r2SCAN with a full core hole run on amorphous In-Ga mixed oxide with a molar In-to-Ga ratio of 2:1, O atom (of those within 4 Å) whose 1s level changes most at an O vacancy (charge 0) (remark: such values missed their lab check; a learned potential made the glass; some sites may ionize in a larger cell; some sites aren't minima in HSE06; some sites include a lasting rearrangement of the glass) finished: 1σ spread in the O K-edge centroid shift across 29 sites = 0.16 eV, first-moment (centroid) shift ΔE of the O K-edge absorption versus the same atom in the defect-free host, mean for the 4 sites coordinated to 2 In and 1 Ga = -0.02 eV, first-moment (centroid) shift ΔE of the O K-edge absorption versus the same atom in the defect-free host, mean for the 6 sites coordinated to 2 In and 2 Ga = -0.07 eV, first-moment (centroid) shift ΔE of the O K-edge absorption versus the same atom in the defect-free host, mean for the 8 sites coordinated to 3 In and 1 Ga = -0.08 eV, average defect-induced shift in the spectral centroid of the O K edge, same atom with and without the defect, for the 3 absorbing sites bonded to 4 In = -0.15 eV, first-moment (centroid) shift ΔE of the O K-edge absorption versus the same atom in the defect-free host, mean for the 5 sites coordinated to 1 In and 2 Ga = -0.14 eV